DFT results

SevenNet-0+D3(BJ) (machine-learned potential) predicts that In2GaAlO6 (space group R3) has a formation energy of -2.0 eV per atom.
PBE gives Sr2PtPd3As4 (space group Cm) (+2.4% biaxial strain in the (001) plane) a volume of 21 Å³ per atom.
PBE gives elemental rhodium (Rh) a density of states within about 0.2 eV of the Fermi level of 1.288 states/eV per atom and a mean Fermi velocity of 6.142 10⁵ m/s.
CHGNet 0.3.0 (machine-learned potential) predicts that CsCl-type ruthenium monoaluminide (-1.5% biaxial strain in the (001) plane) has an energy relative to the unstrained cell of 4.209 meV/atom and a mean in-plane stress, positive in tension of -3.333 GPa.
vdW-DF-cx gives trigonal AgCo (space group P3m1, no. 156) (remark: doubtful: it includes the strain energy of another functional's geometry) a formation energy of 0.3 eV per atom.
PET-OMAD-S (machine-learned potential) predicts that CdSn2SSe2 (space group P3m1) has a lowest optical phonon at the zone centre (negative if imaginary) of 58.72 cm⁻¹.
r2SCAN predicts that tetragonal SSn2Te (space group P4/mmm, no. 123) has a volume of 29 Å³ per atom.
PBEsol gives monoclinic CoFe2Ni3Pd2 (space group C2/m, no. 12) (+1.6% biaxial strain in the (010) plane) a lattice constant a of 9.002 Å, a lattice constant b of 5.092 Å, a lattice constant c of 5.153 Å, a density of 9.585 g/cm³, a mean distance to the nearest neighbour of 2.546 Å and a shortest distance from Pd to its first shell of neighbours of 2.546 Å.